First-principles data

rev-vdW-DF2 run on tetragonal WRu2 in I41/amd, no. 141, (001) surface, 17.6 Å thick finished: work function Φ = 5.14 eV
r2SCAN+SOC run on tetragonal Sc3Ir2Zn in P4/mmm, no. 123, (110) surface, 4.5 Å thick finished: work function Φ = 3.65 eV
r2SCAN meta-GGA run on Y2ZnIn, (110)-oriented slab, ≈8 Å thick, In → Ga substitution at the outermost In sites finished: work function Φ = 3.61 eV
HSE06 hybrid DFT run on rhombohedral SrCu in R-3m, no. 166, (11-20) surface, 6.4 Å thick finished: work function Φ = 2.88 eV
r2SCAN+D3(BJ)-ATM run on hexagonal Hf3RhPd2Al3 in P-62m, no. 189, (10-10) surface, 6.2 Å thick finished: work function Φ = 3.80 eV
r2SCAN+SOC run on tetragonal Au2AgIn in I-4m2, no. 119, (100) surface, 6.1 Å thick finished: work function Φ = 4.49 eV
HSE06 hybrid DFT run on tetragonal Ta2MoPd in P4/mmm, no. 123, (110) surface, 11.4 Å thick finished: work function Φ = 4.57 eV
vdW-DF2 run on Ag2In in I41/amd, (101) surface, 8.2 Å film finished: work function Φ = 4.57 eV
HISS run on rhombohedral LaIr2PdAl4 in R-3m, no. 166, (10-10) surface, 6.1 Å thick finished: work function Φ = 3.40 eV
DFT (PBEsol) run on monoclinic LaAgCu in C2/m, no. 12, (110) surface, 7.7 Å thick finished: work function Φ = 2.47 eV
HSE12s run on orthorhombic Hf2TiN in Immm, no. 71, (010) surface, 10.2 Å thick finished: work function Φ = 3.37 eV
vdW-DF-C09 run on LiZrSe2, (11-20)-oriented slab, ≈11 Å thick, Se → Te substitution at the outermost Se sites finished: work function Φ = 4.47 eV